First-principles data

Task: estimate the ωB97X-D3(BJ) result for gaseous RuCpCl(CO)2⁻ (doublet, anion of: dicarbonylchloro(cyclopentadienyl)ruthenium).
Answer: ∠Cl–Ru–Cp 109 deg

Q: What does ωB97X-D3(BJ) give for gaseous RuCpCl(CO)2 (name: dicarbonylchloro(cyclopentadienyl)ruthenium)?
A: The ∠Cl–Ru–Cp is 121 deg.